Calculated properties

r2SCAN+rVV10 gives orthorhombic As2K2Pt [Cmcm] a rate of change of the band gap with pressure of -149 meV/GPa, a calculated hydrostatic deformation potential of the gap (dE_g/dlnV) of 3.89 eV, a calculated dE_g^dir/d ln V of 1.58 eV and a bulk modulus B of 26.1 GPa.
r2SCAN+rVV10 predicts that triclinic C12H8F12I2N2 [P-1] has a magnitude of the I quadrupole coupling constant of 2067 MHz and a highest-frequency I NQR line of 620 MHz.
DFT-r2SCAN predicts that monoclinic Ni8P2Sb [C2/m] has a Fermi-level density of states of 0.45 per eV per atom.
DFT-r2SCAN gives orthorhombic Ca3P4Si [Pnma] an incompressibility of 54 GPa.
DFT-r2SCAN predicts that tetragonal La5Rh2Sb [I4/mcm] has a net magnetic moment μ of 0.1 Bohr magnetons per atom.
DFT-r2SCAN gives orthorhombic B2O6Sr3 [Pnnm] an incompressibility of 85 GPa.
r2SCAN+rVV10 gives triclinic AgTaTe4 [P-1] a calculated SOC-corrected band gap of 0.00 eV.
DFT-HSE06 gives triclinic KO24P7V4 [P-1] a magnitude of the largest V magnetic moment within atomic spheres of 1.54 Bohr magnetons.
DFT-r2SCAN gives CaBi4Ti4O15 [Cmc21] a closest Ti–O contact distance of 1.76 Å, a closest Bi–O contact distance of 2.19 Å and a closest Ca–O contact distance of 2.37 Å.
r2SCAN+rVV10 predicts that monoclinic C5H10Cl2O2 [Cc] has a hole effective mass along a direction 8° from [10−1] of 6.7 m₀, a hole effective mass along the b axis of 19 m₀ and a hole effective mass along a direction 5° from [101] of 38 m₀.
DFT-r2SCAN gives hexagonal Ga3Ge2NiY3 [P-62m] a magnitude of the Ge quadrupole coupling constant of 59.3 MHz and a highest-frequency Ge NQR line of 9.88 MHz.
DFT-r2SCAN gives Mg8Au2Sn [Cm] a volume-normalized absorption cross section of a small nanosphere in water (400–700 nm) of 11 μm²/μm³ and a volume-normalized absorption cross section of a small nanosphere in water (700–1350 nm) of 3.6 μm²/μm³.
r2SCAN+rVV10 predicts that monoclinic Ba2Bi4CaIn2 [C2/m] has a shear modulus G of 14.4 GPa, a Young's modulus of 37.3 GPa, a Poisson's ratio of 0.30, a theoretical density of 7.33 g cm⁻³, a bulk modulus B of 29.6 GPa and an elastic anisotropy index Aᵁ of 2.1.
DFT-r2SCAN gives tetragonal Ag2IrMg2 [I4/mmm] a CIE L* of 85, an a* coordinate in CIELAB color space of 1, a b* coordinate in CIELAB colour space of 12 and a chroma (C*_ab) of 12.
DFT-r2SCAN predicts that monoclinic Au2GaZn4 [C2/m] has a width of the hyperbolic frequency range of 0.00 eV and an average interband ε₂ between 800 and 2500 nm of 48.
DFT-r2SCAN predicts that L21 Ag2ErIn has a closest Ag–In contact distance of 2.99 Å and a closest Er–Ag contact distance of 2.99 Å.
DFT-r2SCAN predicts that K3Cu2O4 [Cmcm] has a mean atoms-in-molecules (AIM) charge on K of 0.82 e, a mean atoms-in-molecules (AIM) charge on Cu of 1.07 e and a mean atoms-in-molecules (AIM) charge on O of -1.15 e.
DFT-r2SCAN predicts that Sc4Nb2C3Bi3 [C2/c] has a niobium electric field gradient (V_zz) of 7.68 ×10²¹ V/m², a quadrupole asymmetry parameter for niobium of 0.33, a magnitude of the Nb quadrupole coupling constant of 59.4 MHz and a highest-frequency Nb NQR line of 9.81 MHz.
DFT-r2SCAN predicts that cubic Sc6Se8Y [Fm-3m] has an incompressibility of 76 GPa.
DFT-r2SCAN predicts that NaErO2 [C2/c] has a single-crystal elastic constant C11 of 216 GPa, a single-crystal elastic constant C12 of 81.7 GPa, a single-crystal elastic constant C13 of 71.3 GPa, a single-crystal elastic constant C22 of 256 GPa, a single-crystal elastic constant C23 of 59.5 GPa and a single-crystal elastic constant C33 of 139 GPa.
r2SCAN+rVV10 shifted to the HSE06 gap predicts that monoclinic Ba2CaS4Sn [P2/m] has a RI at 589 nm (vibration direction 9° from a) of 2.64, a refractive index at 589 nm for light polarized along b of 2.68 and a refractive index approximately perpendicular to (001) at a wavelength of 589 nm of 2.68.
DFT-r2SCAN gives Sr5InGa4 [P4/mmm] an average QTAIM atomic volume of Sr of 21.3 Å³, an average QTAIM atomic volume of In of 43.2 Å³ and an average QTAIM atomic volume of Ga of 38.3 Å³.
DFT-r2SCAN gives tetragonal Mn3MoV2 [P4/mmm] an on-site magnetic moment m_V of -1.94 Bohr magnetons and an on-site magnetic moment m_Mo of -0.92 Bohr magnetons.
DFT-r2SCAN gives AuSc6Se3S2 [C2/m] a closest Sc–S contact distance of 2.63 Å, a closest Au–Sc contact distance of 2.68 Å and a closest Sc–Se contact distance of 2.72 Å.
r2SCAN+rVV10 predicts that orthorhombic Cu2O4S [Fddd] has a b-axis electron effective mass of 0.52 m₀, a conduction-band effective mass along a of 1.3 m₀ and a conduction-band effective mass along c of 1.3 m₀.
DFT-r2SCAN predicts that tetragonal MgPt14V [P4/mmm] has a d_NN(Pt–Pt) of 2.73 Å, a closest V–Pt contact distance of 2.73 Å and a closest Mg–Pt contact distance of 2.75 Å.
DFT-HSE06 gives monoclinic CdCl5MnTl [C2/c] a calculated electronic band gap of 4.6 eV.
r2SCAN+rVV10 predicts that orthorhombic AuInLa2Se5 [Cmc2_1] has a density-of-states mass of conduction electrons of 0.30 m₀, an effective density of states in the conduction band at 300 K of 4.1e+18 per cm³, an energy separation to the next conduction band of 0.36 eV, a hole effective mass of 0.92 m₀, a DOS effective mass m*_DOS (holes) of 1.3 m₀ and an effective density of states at the valence band edge at 300 K of 3.7e+19 per cm³.
DFT-r2SCAN predicts that tetragonal LaPt2ScZn [I-4m2] has a magnitude of the Sc quadrupole coupling constant of 6.43 MHz, a highest-frequency Sc NQR line of 1.38 MHz, a zinc electric field gradient (V_zz) of -1.19 ×10²¹ V/m², a quadrupole asymmetry parameter for zinc of 0.00, a magnitude of the Zn quadrupole coupling constant of 3.51 MHz and a highest-frequency Zn NQR line of 1.05 MHz.
r2SCAN+rVV10 predicts that NaCl-type HgTe has a real permittivity ε′ at 633 nm of 20 and an optical dielectric constant (imaginary part, 633 nm) of 28.
DFT-r2SCAN gives TaZn [P4/mmm] a DOS at the Fermi level (SOC included) of 0.57 per eV per atom and a spin-orbit-corrected cohesive energy E_coh of 4.54 eV atom⁻¹.
r2SCAN+rVV10 gives triclinic C13H22B2N2Zn [P-1] a density-of-states mass of conduction electrons of 3.1 m₀, an effective density of states in the conduction band at 300 K of 1.4e+20 per cm³, an energy separation to the next conduction band of 0.03 eV, a hole effective mass of 7.7 m₀, a DOS effective mass m*_DOS (holes) of 7.1 m₀ and an effective density of states at the valence band edge at 300 K of 4.7e+20 per cm³.